DFT results

CsLaO8S2 (#14) was studied in DFT-r2SCAN, where its average QTAIM atomic volume of Cs equals 35.3 Å^3, its average QTAIM atomic volume of La equals 18.0 Å^3, its average QTAIM atomic volume of S equals 3.4 Å^3 and its average QTAIM atomic volume of O equals 15.8 Å^3.

Within r2SCAN+rVV10, KLi2S4V (#40) is found to have an average QTAIM atomic volume of K of 24.0 Å^3, an average QTAIM atomic volume of Li of 3.5 Å^3, an average QTAIM atomic volume of V of 9.6 Å^3 and an average QTAIM atomic volume of S of 37.7 Å^3.

Within DFT-r2SCAN, Fe2Se3 (#12) is found to have an average QTAIM atomic volume of Fe of 11.0 Å^3 and an average QTAIM atomic volume of Se of 25.6 Å^3.

C9H8N4O2S (P-1) was studied in r2SCAN+rVV10, where its average QTAIM atomic volume of C equals 9.5 Å^3, its average QTAIM atomic volume of H equals 5.2 Å^3, its average QTAIM atomic volume of O equals 16.4 Å^3, its average QTAIM atomic volume of N equals 12.7 Å^3 and its average QTAIM atomic volume of S equals 22.9 Å^3.

Within r2SCAN+rVV10, C2H4N8O2Rb2 (#14) is found to have an average QTAIM atomic volume of Rb of 25.7 Å^3, an average QTAIM atomic volume of C of 6.7 Å^3, an average QTAIM atomic volume of O of 20.3 Å^3, an average QTAIM atomic volume of N of 13.7 Å^3 and an average QTAIM atomic volume of H of 1.9 Å^3.

Zr4Ir7Ga6 (Im-3m) was studied in DFT-r2SCAN, where its average QTAIM atomic volume of Zr equals 13.0 Å^3, its average QTAIM atomic volume of Ir equals 20.3 Å^3 and its average QTAIM atomic volume of Ga equals 13.3 Å^3.

Within DFT-r2SCAN, Au3C6CoKN6 (#149) is found to have an average QTAIM atomic volume of K of 20.7 Å^3, an average QTAIM atomic volume of Co of 9.0 Å^3, an average QTAIM atomic volume of Au of 26.5 Å^3, an average QTAIM atomic volume of C of 11.8 Å^3 and an average QTAIM atomic volume of N of 19.4 Å^3.

MoP2Rh (#194) was studied in DFT-r2SCAN, where its average QTAIM atomic volume of Mo equals 13.8 Å^3, its average QTAIM atomic volume of Rh equals 14.3 Å^3 and its average QTAIM atomic volume of P equals 14.9 Å^3.

Within DFT-r2SCAN, Ni2PtTa (#119) is found to have an average QTAIM atomic volume of Ta of 12.2 Å^3, an average QTAIM atomic volume of Ni of 11.4 Å^3 and an average QTAIM atomic volume of Pt of 18.0 Å^3.

Within DFT-r2SCAN, AgAsCa (#62) is found to have an average QTAIM atomic volume of Ca of 13.9 Å^3, an average QTAIM atomic volume of Ag of 21.4 Å^3 and an average QTAIM atomic volume of As of 29.0 Å^3.

Fe2PtCu (P4/mmm) was studied in DFT-r2SCAN, where its average QTAIM atomic volume of Fe equals 10.8 Å^3, its average QTAIM atomic volume of Pt equals 18.6 Å^3 and its average QTAIM atomic volume of Cu equals 11.2 Å^3.

Within r2SCAN+rVV10, KP15 (#2) is found to have an average QTAIM atomic volume of K of 21.6 Å^3 and an average QTAIM atomic volume of P of 22.8 Å^3.